According to r2SCAN, monoclinic dibarium trisilicate (space group P2_1) has a B_0 of 63 GPa. According to r2SCAN, orthorhombic TiGeSi (space group Cmcm) has a B_0 of 124 GPa.